Calculated properties

Calculations on ZrMnGe [I4/mmm, tetragonal] (+2.25% uniaxial strain along [001], other dimensions held) with DFT (PBEsol) yield a density of electronic states g(E) within roughly 0.2 eV on either side of the Fermi level of 0.729 states/eV per atom, an electron spin polarization in an energy window around EF of 20.35 %, a largest local spin magnetic moment μ_spin of 2.023 μ_B, an E_MAE (easy axis > 0) of 0.128 meV per atom, a MAE per unit volume (positive for easy-axis anisotropy) of 1.259 MJ/m³ and an orbital magnetic moment μL of the most magnetic species of 0.014 μ_B. Calculations on COS [R3m, rhombohedral] (at 4 GPa) with HSE06+D3 yield a volume per atom of 16.7 Å^3/atom.